Cs2O6IBr in Cm | PBEsol | polycrystalline transverse sound velocity 1.621 km s⁻¹ | elastic-constant Debye temperature TD 198.6 K
Ba2AlNbO6 in Fm-3m | AM05 | polycrystalline transverse sound velocity 4.165 km s⁻¹ | elastic-constant Debye temperature TD 590.6 K
N₅Sc₄Y in Immm, orthorhombic | r2SCAN | polycrystalline transverse sound velocity 5.757 km s⁻¹ | elastic-constant Debye temperature TD 824.5 K
AlAsIn₂P₂ in P3m1, trigonal | PBE+D3 | polycrystalline transverse sound velocity 2.730 km s⁻¹ | elastic-constant Debye temperature TD 309.6 K
tetragonal perovskite O₃RbTa in P4mm, tetragonal | LDA | polycrystalline transverse sound velocity 3.863 km s⁻¹ | elastic-constant Debye temperature TD 546.1 K
O₄SiTi in Cmmm, orthorhombic | PBE+U | polycrystalline transverse sound velocity 5.880 km s⁻¹ | elastic-constant Debye temperature TD 919.7 K
As2Se5 in Fdd2 | rev-vdW-DF2 (remark: doubtful: it relaxed to a cell whose proportions differ from the given one's by over 8%) | polycrystalline transverse sound velocity 0.833 km s⁻¹ | elastic-constant Debye temperature TD 89.66 K
BCTa₄ in P4/nbm, tetragonal | PET-OMAD-S (machine-learned potential) | polycrystalline transverse sound velocity 3.034 km s⁻¹ | elastic-constant Debye temperature TD 427.0 K
C₄NbTa₃ in P2/c, monoclinic | SevenNet-l3i5 (machine-learned potential) | polycrystalline transverse sound velocity 3.554 km s⁻¹ | elastic-constant Debye temperature TD 525.7 K
wurtzite AsIn in P6₃mc, hexagonal | PET-OMat-S (machine-learned potential) | polycrystalline transverse sound velocity 2.165 km s⁻¹ | elastic-constant Debye temperature TD 231.9 K [observed: AsIn (F-43m): transverse speed of sound 2.35 km/s; AsIn (zinc blende, F-43m): Debye temperature 247 K]
AsGa₃PSb in Imm2, orthorhombic | PBEsol | polycrystalline transverse sound velocity 2.800 km s⁻¹ | elastic-constant Debye temperature TD 322.7 K
rhodochrosite (CMnO₃) | r2SCAN | polycrystalline transverse sound velocity 3.562 km s⁻¹ | elastic-constant Debye temperature TD 547.2 K
O₆RuSr₂Ti in P4/mbm, tetragonal | MACE-MPA-0 (machine-learned potential) | polycrystalline transverse sound velocity 3.432 km s⁻¹ | elastic-constant Debye temperature TD 494.1 K
CdHg₂MgSTe₃ in Aem2, orthorhombic | PET-OMat-S (machine-learned potential) | polycrystalline transverse sound velocity 1.496 km s⁻¹ | elastic-constant Debye temperature TD 155.4 K
Si₂VZr in Pmmm, orthorhombic, constrained to the TiVSi₂ lattice | PBE | polycrystalline transverse sound velocity 3.669 km s⁻¹ | elastic-constant Debye temperature TD 510.8 K
HfN₃TaTi in P3̄m1, trigonal, 33% unlike-species pairs, P3̄m1 ordering | MACE-MPA-0 (machine-learned potential) | polycrystalline transverse sound velocity 3.056 km s⁻¹ | elastic-constant Debye temperature TD 463.1 K
S₂Sc₂Se₂Zn in Cmm2, orthorhombic | LDA | polycrystalline transverse sound velocity 1.606 km s⁻¹ | elastic-constant Debye temperature TD 186.1 K
Mg2SnSiN4 in Aem2 | MACE-MPA-0 (machine-learned potential) | polycrystalline transverse sound velocity 4.046 km s⁻¹ | elastic-constant Debye temperature TD 576.6 K
2H-SiC in P63mc | PET-OMat-S (machine-learned potential) | polycrystalline transverse sound velocity 7.686 km s⁻¹ | elastic-constant Debye temperature TD 1148 K [observed: SiC (3C, F-43m): Debye temperature 1200 K (quoted as acoustic-phonon Debye temperature, approximate); SiC (phase not stated): transverse speed of sound 7485 m/s, or 7.485 km/s (ceramic)]
HfN₄Ti₂Zr in Cmme, orthorhombic | MACE-MPA-0 (machine-learned potential) | polycrystalline transverse sound velocity 4.025 km s⁻¹ | elastic-constant Debye temperature TD 603.0 K
InSb in Cmcm, orthorhombic | PBE | polycrystalline transverse sound velocity 1.633 km s⁻¹ | elastic-constant Debye temperature TD 175.8 K [observed: InSb (F-43m): transverse speed of sound 1.91 km/s (293 K); InSb (phase not stated): Debye temperature 205 K (listed as high-temperature value)]
Hg₅S₂Se₂Te in C222, orthorhombic | Stillinger-Weber (force field) | polycrystalline transverse sound velocity 1.549 km s⁻¹ | elastic-constant Debye temperature TD 170.8 K
C11b MoSi₂ | WC | polycrystalline transverse sound velocity 5.453 km s⁻¹ | elastic-constant Debye temperature TD 750.5 K [observed: Debye temperature 684 K]
InN₅Sc₃Y in Cmcm, orthorhombic | PET-OMat-S (machine-learned potential) | polycrystalline transverse sound velocity 4.654 km s⁻¹ | elastic-constant Debye temperature TD 660.3 K